When neutral antisite La on the Au sublattice (4-fold site) in La2RhAu3Zn4 [P-4m2] (30-atom supercell, referenced to the pure elements) is calculated with GGA-PBEsol, the defect formation enthalpy ΔH_f is 1.23 eV. When a neutral interstitial N atom in ScHf3Te8 [C2/m] (24-atom supercell, referenced to the pure elements) is calculated with HSE06+D3(BJ) (remark: doubtful: it includes the strain energy of another functional's geometry), the defect formation enthalpy ΔH_f is 0.78 eV. When a neutral Cl vacancy (next to 1 Cu and 1 Pd) in Cs2PdCuCl6 [I4/mmm] (30-atom cell, from the pure elements) is calculated with r2SCAN+SOC (remark: doubtful: it includes the strain energy of another functional's geometry), the defect formation enthalpy ΔH_f is 1.47 eV. We ran PET-OMat-S (machine-learned potential) on a neutral B monovacancy in Zr3InB [Pm-3m] (35-atom supercell, referenced to the pure elements) and found that its defect formation enthalpy ΔH_f is 1.61 eV. We ran HSE on a neutral interstitial Ar atom in Ti3N [P6_322] (N-rich limit, 24-atom supercell) (remark: doubtful: it includes the strain energy of another functional's geometry) and found that its defect formation enthalpy ΔH_f is 6.91 eV. When neutral antisite W on the Ti sublattice (12-fold site) in Ti4WIn3 [P4/mmm] (32-atom supercell, referenced to the pure elements) is calculated with r²SCAN, the defect formation enthalpy ΔH_f is 2.21 eV. We ran BEEF-vdW on a neutral Si monovacancy (next to 2 C) in GeSiC [Cm] (36-atom supercell, referenced to the pure elements) (remark: doubtful: it includes the strain energy of another functional's geometry) and found that its defect formation enthalpy ΔH_f is 1.92 eV. When a neutral Sc vacancy (14-fold site) in Sc4IrCu2Zn [R-3m] (32-atom cell, from the pure elements) is calculated with BEEF-vdW (remark: doubtful: it includes the strain energy of another functional's geometry), the defect formation enthalpy ΔH_f is 2.50 eV.